Calculated properties

Formula	Symmetry	System	Functional	Remark	Workfunction [eV]
Ti	-	(0001) film, about 12 Å thick, with Ta for the outermost Ti	DFT (r2SCAN)	-	5.04
CuSnO2	P4mm	sheet, 2 layers	rev-vdW-DF2	doubtful	5.42
Cu	-	(111) film, about 10 Å thick, with Ni for the outermost Cu	DFT (PBE)	-	5.13
(1 1 0) GeMoSi surface	I4mm, #107	11.5 Å film	vdW-DF-C09	-	4.18